NiBO3 (R-3c) was studied in r²SCAN+U, where its mean atoms-in-molecules (AIM) basin volume for Ni equals 7.6 Å³, its mean atoms-in-molecules (AIM) basin volume for B equals 1.4 Å³ and its mean atoms-in-molecules (AIM) basin volume for O equals 11.0 Å³.